formula & system & functional & remark & segregation energy relative to a substitutional site in bulk Mo (negative = favorable segregation) [eV] \\
\hline
Au at the Σ13 (510) symmetric tilt grain boundary about [001] in bcc Mo & substituting on the most compressed Mo site, one solute atom per 0.76 nm² & r2SCAN & this method missed its lab check & -0.25 \\